DFT results

Mg2SnS4 (I-4) by DD-RSH-CAM with spin-orbit coupling → calculated bandgap 4.0 eV; vs experimental value: Mg2SnS4 (orthorhombic, Pnma): band gap 2.05 eV (approximate)
orthorhombic TlCo2F6 (Imma, No. 74) by r²SCAN+U → highest magnetic moment on any atom 3.13 Bohr magnetons, saturation magnetisation μ_0M_s 0.09 T, energy gain of the FM state over the most stable alternative spin configuration -40 meV per magnetic atom